Calculated properties

Sn(OH)3-OIn(OH)2(H2O) cluster (model of an In-, Ga-, Zn- or Sn-based oxide such as IGZO or ITO) undergoing Sn-O bond cleavage by H3PO4 in aqueous solution, with 3 extra explicit water molecules and 1 M etchant, route where the new group first attaches to the metal | PBE0-D3(BJ)/SMD//B3LYP-D4 (remark: this method missed its lab check; the metal has fewer neighbors than in many solids, so may react far more easily than its film; the metal may hold too few waters; ωB97M-V's barriers on metals are below measured ones; forms with a further bridge, which can be much lower, were left out) | Gibbs free energy barrier at 25 °C (largest rise from the reactants or any preceding minimum, including off-path minima): 60.4 kJ mol⁻¹ | log10 k (Eyring, per bond, k in s⁻¹, 25 °C, 1 M etchant): 2.2
aqueous cleavage of the Si-O bond of Si(OH)3-OSi(CH3)3 (a cluster model of a silylated oxide or low-k film) by HF with H3O⁺, 3 extra explicit H2O, [preassociated etchant] = 1 M, associative alternative to the lowest-energy path found | PBE0-D3(BJ)/SMD//B3LYP-D4 (remark: this method missed its lab check) | Gibbs energy of activation at 25 °C taken as the largest increase from the reactants or any preceding minimum: 77.4 kJ mol⁻¹
HF cleavage of the Si-O bond of Si(C2H5)(CH3)2-OSiH3, a cluster model of a silylated oxide or low-k film, in water, 3 extra explicit H2O, [etchant] = 1 M, associative alternative to the lowest pathway found | ωB97M-V/C-PCM//B3LYP-D4 (remark: this method missed its lab check) | Gibbs energy of activation at 25 °C taken as the largest increase from the reactants or any preceding minimum: 125.7 kJ mol⁻¹
the aqueous cleavage of the Si-C bond of Si(OH)F2-CH2SiH3 (a cluster model of SiC or SiCO) by OH⁻ with N(CH3)4⁺, 3 further explicit waters, etchant at 1 mol/L, its parts already together, associative path | PBE0-D3(BJ)/SMD//B3LYP-D4 (remark: this method missed its lab check) | Gibbs energy of activation at 25 °C taken as the largest increase from the reactants or any preceding minimum: 119.9 kJ mol⁻¹ | common logarithm of the transition-state theory (TST) rate per bond per second with 1 molar pre-associated etchant at 25 °C: -8.2
aqueous Si-N acid hydrolysis of Si(OH)3-NHSiH3 (SiN cluster model) with H3O⁺, 1 explicit waters beyond the reactants, c(etchant) = 1 mol/L, associative | r²SCAN-D4/SMD//B3LYP-D4 (remark: this method missed its lab check; with so few waters the barrier may be far off; ωB97M-V's Si-N barriers are far below those from measured etch rates) | Gibbs energy of activation at 25 °C taken as the largest increase from the reactants or any preceding minimum: 21.5 kJ mol⁻¹ | log10 k (Eyring, per bond, k in s⁻¹, 25 °C, 1 M etchant): 9.0
Sn(OH)3-NHSn(OH)3 + H3PO4 reaction in water (Sn–N cleavage, cluster model of an oxidized Sn nitride surface), with 3 extra explicit water molecules and 1 M etchant, route where the new group first attaches to the metal | ωB97M-V/SMD//B3LYP-D4 (remark: this method missed its lab check; rough, as its top isn't a saddle; the metal has fewer neighbors than in many solids, so may react far more easily than its film; the metal may hold too few waters; ωB97M-V's barriers on metals are below measured ones; forms with a further bridge, which can be much lower, were left out) | Gibbs energy of activation at 25 °C taken as the largest increase from the reactants or any preceding minimum: 70.8 kJ mol⁻¹ | log10 k (Eyring, per bond, k in s⁻¹, 25 °C, 1 M etchant): 0.4
breaking of the Si-N bond of the SiN_x model cluster Si(NHSiH3)(NH2)2-NH2 by the H3PO4/H3O⁺ pair in water, 1 M pre-complexed etchant, +3 explicit H2O, associative route | ωB97M-V/C-PCM//B3LYP-D4 (remark: this method missed its lab check; ωB97M-V's Si-N barriers are far below those from measured etch rates) | Gibbs free energy barrier at 25 °C (largest rise from the reactants or any preceding minimum, including off-path minima): 29.7 kJ mol⁻¹ | common logarithm of the transition-state theory (TST) rate per bond per second with 1 molar pre-associated etchant at 25 °C: 7.6
the aqueous cleavage of the Si-C bond of Si(OH)F2-CH3 (a cluster model of a low-k organosilicate) by two HF, 3 further explicit waters, etchant at 1 mol/L, its parts already together, a second alternative to the lowest path found, associative path | DLPNO-CCSD(T)/CBS//B3LYP-D4 plus ωB97M-V/SMD solvation (remark: this method missed its lab check) | Gibbs energy of activation at 25 °C taken as the largest increase from the reactants or any preceding minimum: 159.5 kJ mol⁻¹
attack by H2O2, with retention of its O–O bond, that ruptures the W–O bond of a WO2(OH)-OWO2OH cluster representing WO3 in aqueous medium, with 3 extra explicit water molecules and 1 M etchant, route where the new group first attaches to the metal | ωB97M-V/C-PCM//B3LYP-D4 (remark: this method missed its lab check; the metal has fewer neighbors than in many solids, so may react far more easily than its film; the metal may hold too few waters; ωB97M-V's barriers on metals are below measured ones; forms with a further bridge, which can be much lower, were left out) | Gibbs energy of activation at 25 °C taken as the largest increase from the reactants or any preceding minimum: 78.9 kJ mol⁻¹
aqueous cleavage of the Sn-O bond of Sn(OH)3-OSn(OH)2CH3 (a cluster model of a tin-oxo resist) by HF with H3O⁺, +3 explicit H2O, 1 M etchant in already associated form, alternative to the lowest route found, entering ligand binds the metal first | r²SCAN-D4/SMD//B3LYP-D4 (remark: this method missed its lab check; the metal has fewer neighbors than in many solids, so may react far more easily than its film; the metal may hold too few waters; ωB97M-V's barriers on metals are below measured ones; forms with a further bridge, which can be much lower, were left out) | Gibbs energy of activation at 25 °C taken as the largest increase from the reactants or any preceding minimum: 48.4 kJ mol⁻¹
aqueous HF2⁻ etching of the Si–Si bond in SiF3-SiH2PH2, a cluster model of P-doped Si, 3 extra explicit H2O, [etchant] = 1 M, associative alternative to the lowest pathway found | r²SCAN-D4/SMD//B3LYP-D4 (remark: this method missed its lab check; rough, as a constrained structure stands in for a saddle) | Gibbs energy of activation at 25 °C taken as the largest increase from the reactants or any preceding minimum: 51.2 kJ mol⁻¹
reaction of F⁻ with Si(OH)3-CF3 in water that breaks the Si-C bond (cluster model of an as-made or post-plasma low-k film), 3 extra explicit H2O, [etchant] = 1 M, associative pathway | LC-ωPBE-D3(BJ)/SMD//B3LYP-D4 (remark: this method missed its lab check) | Gibbs energy of activation at 25 °C taken as the largest increase from the reactants or any preceding minimum: 79.5 kJ mol⁻¹ | log10 k (Eyring, per bond, k in s⁻¹, 25 °C, 1 M etchant): -1.1
NH2OH-induced Hf-O bond rupture in the Hf(OH)3-OHf(OH)3 cluster model of HfO2 in aqueous media with the reagent's O as the donor atom, with 3 extra explicit water molecules and 1 M etchant, route where the new group first attaches to the metal | r²SCAN-D4/SMD//B3LYP-D4 (remark: this method missed its lab check; the metal has fewer neighbors than in many solids, so may react far more easily than its film; the metal may hold too few waters; ωB97M-V's barriers on metals are below measured ones; forms with a further bridge, which can be much lower, were left out) | Gibbs energy of activation at 25 °C taken as the largest increase from the reactants or any preceding minimum: 49.4 kJ mol⁻¹ | log10 k (Eyring, per bond, k in s⁻¹, 25 °C, 1 M etchant): 4.1
Si–Si bond rupture on H₂O attack in aqueous medium (silicon represented by the cluster SiF3–SiH(SiH3)2), in neat water with 3 additional explicit waters, associative route | LC-ωPBE-D3(BJ)/SMD//B3LYP-D4 (remark: this method missed its lab check) | Gibbs energy of activation at 25 °C taken as the largest increase from the reactants or any preceding minimum: 92.8 kJ mol⁻¹ | log10 of the Eyring rate constant per bond (s⁻¹) in pure water at 25 °C: -3.5
oxidation of the Si-Si bond in the SiGeSn cluster model Si(SiH3)(SnH3)(OH)-SiH3 by aqueous H2O2, 3 extra explicit H2O, [etchant] = 1 M, multistep oxidation pathway | r²SCAN-D4/SMD//B3LYP-D4 (remark: this method missed its lab check) | Gibbs energy of activation at 25 °C taken as the largest increase from the reactants or any preceding minimum: 58.4 kJ mol⁻¹ | log10 k (Eyring, per bond, k in s⁻¹, 25 °C, 1 M etchant): 2.6
attack by H2O2, with retention of its O–O bond, that ruptures the Y–O bond of an YF2(H2O)-OY(OH)2(H2O) cluster representing Y2O3 in aqueous medium, +3 explicit H₂O, c(etchant) = 1 mol/L, metal first coordinates the entering group, alternative to the most favorable path found | PBE0-D3(BJ)/SMD//B3LYP-D4 (remark: this method missed its lab check; the metal has fewer neighbors than in many solids, so may react far more easily than its film; the metal may hold too few waters; ωB97M-V's barriers on metals are below measured ones; forms with a further bridge, which can be much lower, were left out) | Gibbs energy of activation at 25 °C taken as the largest increase from the reactants or any preceding minimum: 37.3 kJ mol⁻¹
H3PO4-promoted aqueous-phase hydrolysis of the Ge-Si linkage in the GeH(SiH3)(OH)-SiH3 cluster representing SiGe, microsolvated with 3 more H2O, 1 mol/L etchant, alternative to the lowest pathway located, D mechanism | r²SCAN-D4/SMD//B3LYP-D4 (remark: this method missed its lab check; ωB97M-V's barriers for Ge and SiGe are far above those from measured etch rates) | Gibbs energy of activation at 25 °C taken as the largest increase from the reactants or any preceding minimum: 172.9 kJ mol⁻¹
aqueous-phase scission of the germanium–oxygen bond in GeCl(OH)2-OGeH3 (a molecular model for GeO2) by H3PO4, 3 extra explicit H2O, [etchant] = 1 M, associative pathway | PBE0-D3(BJ)/SMD//B3LYP-D4 (remark: this method missed its lab check) | Gibbs energy of activation at 25 °C taken as the largest increase from the reactants or any preceding minimum: 25.2 kJ mol⁻¹ | log10 k (Eyring, per bond, k in s⁻¹, 25 °C, 1 M etchant): 8.4
hydrolytic cleavage of the tin–oxygen bond of the SnO2 model compound Sn(OH)3-OSn(OH)3 by H3O⁺ in aqueous acid, hydrolysis in 1 M etchant with 2 extra explicit solvent waters | r²SCAN-D4/SMD//B3LYP-D4 (remark: this method missed its lab check; rough, as its top isn't a saddle; the metal has fewer neighbors than in many solids, so may react far more easily than its film; the metal may hold too few waters; ωB97M-V's barriers on metals are below measured ones; forms with a further bridge, which can be much lower, were left out) | Gibbs energy of activation at 25 °C taken as the largest increase from the reactants or any preceding minimum: 45.7 kJ mol⁻¹ | log10 k (Eyring, per bond, k in s⁻¹, 25 °C, 1 M etchant): 4.8
aqueous cleavage of the Si-Si bond of SiH(OSiH3)2-SiH3 (a cluster model of silicon's native oxide) by water (helped by NH3), 3 extra explicit H2O, [etchant] = 1 M, associative pathway | LC-ωPBE-D3(BJ)/SMD//B3LYP-D4 (remark: this method missed its lab check) | Gibbs energy of activation at 25 °C taken as the largest increase from the reactants or any preceding minimum: 61.5 kJ mol⁻¹ | log10 k (Eyring, per bond, k in s⁻¹, 25 °C, 1 M etchant): 2.0
aqueous cleavage of the Ge-N bond of Ge(OH)3-NHGeH3 (a cluster model of germanium oxynitride) by water, in neat water with 3 additional explicit waters, associative route | LC-ωPBE-D3(BJ)/SMD//B3LYP-D4 (remark: this method missed its lab check) | Gibbs energy of activation at 25 °C taken as the largest increase from the reactants or any preceding minimum: 56.8 kJ mol⁻¹ | log10 of the Eyring rate constant per bond (s⁻¹) in pure water at 25 °C: 2.8
the aqueous cleavage of the Sc-O bond of Sc(OH)2(H2O)-OSc(OH)2(H2O) (a cluster model of Sc2O3) by water, 3 further explicit waters, in pure water, hydrolysis | r²SCAN-D4/SMD//B3LYP-D4 (remark: this method missed its lab check; the metal has fewer neighbors than in many solids, so may react far more easily than its film; the metal may hold too few waters; ωB97M-V's barriers on metals are below measured ones; forms with a further bridge, which can be much lower, were left out) | Gibbs energy of activation at 25 °C taken as the largest increase from the reactants or any preceding minimum: 29.8 kJ mol⁻¹ | log10 of the Eyring rate constant per bond (s⁻¹) in pure water at 25 °C: 7.6
aqueous oxidation of the Si-Si bond of SiH2(NH2)-SiH3 (a cluster model of silicon-rich nitride) by HO2⁻, 3 extra explicit H2O, [etchant] = 1 M, multistep oxidation, not the lowest path found | DLPNO-CCSD(T)/CBS//B3LYP-D4 plus ωB97M-V/SMD solvation (remark: this method missed its lab check) | Gibbs energy of activation at 25 °C taken as the largest increase from the reactants or any preceding minimum: 54.1 kJ mol⁻¹
aqueous-phase H2O2 oxidation of the SiH(SiH3)2-SiH3 cluster model of Si at its Si-Si bond, 1 further explicit water, etchant at 1 mol/L, an alternative to the lowest path found, one-step oxidation | ωB97M-V/C-PCM//B3LYP-D4 (remark: this method missed its lab check) | Gibbs energy of activation at 25 °C taken as the largest increase from the reactants or any preceding minimum: 158.5 kJ mol⁻¹
aqueous etch step in which H3PO4 cleaves the Si-O bond of Si(OH)2-O in the ring cluster Si(OH)2O(SiH2O) used to model strained SiO2, 3 extra explicit H2O, [etchant] = 1 M, associative pathway | ωB97M-V/C-PCM//B3LYP-D4 (remark: this method missed its lab check) | Gibbs energy of activation at 25 °C taken as the largest increase from the reactants or any preceding minimum: 25.7 kJ mol⁻¹ | log10 k (Eyring, per bond, k in s⁻¹, 25 °C, 1 M etchant): 8.3
the aqueous cleavage of the Si-Ge bond of Si(GeH3)2(OH)-GeH3 (a cluster model of SiGe) by water (helped by H3PO4), 3 further explicit waters, etchant at 1 mol/L, direct path with no adduct | PBE0-D3(BJ)/SMD//B3LYP-D4 (remark: this method missed its lab check; ωB97M-V's barriers for Ge and SiGe are far above those from measured etch rates) | Gibbs energy of activation at 25 °C taken as the largest increase from the reactants or any preceding minimum: 96.4 kJ mol⁻¹ | log10 k (Eyring, per bond, k in s⁻¹, 25 °C, 1 M etchant): -4.1
oxidation of the Ge–Si bond in the SiGe cluster model GeH(SiH3)(OH)-SiH3 by ClO⁻ in water, microsolvated by 3 additional waters, etchant at 1 mol L⁻¹, alternative to the lowest-energy path found, oxidation in a single step | r²SCAN-D4/SMD//B3LYP-D4 (remark: this method missed its lab check; only the oxidant's O transfer was searched, and its Cl transfer may be much faster; ωB97M-V's barriers for Ge and SiGe are far above those from measured etch rates) | Gibbs energy of activation at 25 °C taken as the largest increase from the reactants or any preceding minimum: 24.5 kJ mol⁻¹
oxidation of the Ge–Si bond in SiGe (modeled by the cluster Ge(SiH3)3-SiH3) by H2O2 combined with HCl in aqueous solution, concerted oxidation pathway, 3 extra explicit waters, 1 mol L⁻¹ pre-associated etchant | ωB97M-V/C-PCM//B3LYP-D4 (remark: this method missed its lab check; ωB97M-V's barriers for Ge and SiGe are far above those from measured etch rates) | Gibbs energy of activation at 25 °C taken as the largest increase from the reactants or any preceding minimum: 139.1 kJ mol⁻¹ | common logarithm of the transition-state theory (TST) rate per bond per second with 1 molar pre-associated etchant at 25 °C: -11.6
aqueous SiH(OH)2-SiH3 + H3O⁺ reaction (acid hydrolysis of the Si–Si bond in a cluster model of silicon), 3 extra explicit H2O, [etchant] = 1 M, associative alternative to the lowest pathway found | LC-ωPBE-D3(BJ)/SMD//B3LYP-D4 (remark: this method missed its lab check; probably too high, as the hydronium must stay beside the bond) | Gibbs energy of activation at 25 °C taken as the largest increase from the reactants or any preceding minimum: 168.6 kJ mol⁻¹
HF2⁻ attack in water that cleaves the Ge–O bond of Ge(OH)3-OSiH3 (a molecular model of SiGe oxide), 2 extra explicit H2O, [etchant] = 1 M, associative pathway | LC-ωPBE-D3(BJ)/SMD//B3LYP-D4 (remark: this method missed its lab check) | Gibbs energy of activation at 25 °C taken as the largest increase from the reactants or any preceding minimum: 43.2 kJ mol⁻¹ | log10 k (Eyring, per bond, k in s⁻¹, 25 °C, 1 M etchant): 5.2
the aqueous cleavage of the Si-O bond of Si(OSiH3)(CH3)2-OSiH3 (a cluster model of a low-k organosilicate) by HF2⁻ with NH4⁺, 3 further explicit waters, etchant at 1 mol/L, its parts already together, associative path | PBE0-D3(BJ)/SMD//B3LYP-D4 (remark: this method missed its lab check) | Gibbs energy of activation at 25 °C taken as the largest increase from the reactants or any preceding minimum: 80.8 kJ mol⁻¹ | common logarithm of the transition-state theory (TST) rate per bond per second with 1 molar pre-associated etchant at 25 °C: -1.4
aqueous HF-assisted H2O2 oxidation of the Si-H bond of SiH2(GeH3)-H, a cluster model for SiGe, 3 additional explicit water molecules, 1 M preassociated etchant, stepwise oxidation | PBE0-D3(BJ)/SMD//B3LYP-D4 (remark: this method missed its lab check) | Gibbs energy of activation at 25 °C taken as the largest increase from the reactants or any preceding minimum: 125.4 kJ mol⁻¹ | common logarithm of the transition-state theory (TST) rate per bond per second with 1 molar pre-associated etchant at 25 °C: -9.2